Computed values

formula; symmetry; system; functional; remark; result
monoclinic Hf2Co3Si4; P2_1/c; -; r2SCAN meta-GGA; -; calculated energy gap 0.0 eV
monoclinic YSc5InN7; Cm; neutral Sc vacancy (site 4 of 5), 28-atom supercell; rMS-RPBEl; doubtful: the moment doesn't fit the electron count, so bands are partly filled on this k-mesh; "cell spin magnetic moment 2.126 μB; maximum atom-resolved spin moment 0.334 μB"